{"compound": "Sc3ZrC3O", "space_group": "R-3m", "method": "r²SCAN", "B0 [GPa]": 135}
{"compound": "orthorhombic Zn2NF (zinc nitride fluoride)", "space_group": "Pna21", "method": "r²SCAN", "net spin moment [Bohr magnetons per atom]": 0.00}
{"compound": "rhombohedral GaSiPN4", "space_group": "R3", "system": "(0001) surface plane", "method": "r²SCAN", "surface energy [J m⁻²]": 2.43}
{"compound": "orthorhombic Ba6SrYb2Al6O18", "space_group": "Pnnm", "method": "r²SCAN", "B0 [GPa]": 100}
{"compound": "SiC", "space_group": "Pa-3", "system": "(211) surface", "method": "r²SCAN", "surface energy [J m⁻²]": 1.86, "observed": "SiC (hexagonal, P63mc): mean surface energy = 3 J/m²"}
{"compound": "Bi2Nb3Te5", "space_group": "R3m", "method": "AMSET without the carriers' screening of phonons (r2SCAN's bands fitted to HSE06's, with spin-orbit coupling)", "p-type Seebeck coefficient S (10¹⁹ cm⁻³, 600 K, AMSET) [μV K⁻¹]": 488, "polar optical phonon scattering rate of holes in the pure crystal at 600 K [per ps]": 20.9, "Fröhlich scattering fraction for holes in the impurity-free crystal at 600 K [%]": 83, "AMSET-predicted p-type electrical conductivity at a carrier density of 10¹⁹ cm⁻³ and T = 600 K [S/cm]": 58}
{"compound": "Ac2HPO2", "space_group": "Cm", "method": "r2SCAN+D4", "B0 [GPa]": 87}
{"compound": "orthorhombic ordered TlSe0.5S0.5", "space_group": "Fmmm", "system": "(110) surface plane", "method": "r2SCAN+rVV10", "surface energy [J m⁻²]": 0.34}